At the harmonic transition-state theory on rev-vdW-DF2 level, H<sub>2</sub>O(ads) → OH(ads) + H(ads) on CoSi<sub>2</sub>(111) (Si termination, Si precoverage 16.1 nm⁻²) (in-plane cell area 1.12 nm²) (remark: this method missed its lab check on clean surfaces' barriers) shows a log10 of the forward rate constant in s⁻¹ (200 °C) of 9.0, a log10 of the forward rate constant in s⁻¹ (300 °C) of 9.2, a log10 of the forward rate constant in s⁻¹ (400 °C) of 9.3, a log10 of the backward rate constant in s⁻¹ (300 °C, per site at unit coverages) of -0.8 and a log10 of the reaction probability per collision from the gas (300 °C) of -3.3. According to harmonic transition-state theory on RPBE//rev-vdW-DF2, HCO(ads) → CO(ads) + H(ads) on the Rh(211) surface has a log10 of the forward rate constant in s⁻¹ (200 °C) of 13.0, a log10 of the forward rate constant in s⁻¹ (300 °C) of 13.1, a log10 of the forward rate constant in s⁻¹ (400 °C) of 13.1 and a log10 of the backward rate constant in s⁻¹ (300 °C, per site at unit coverages) of -0.7.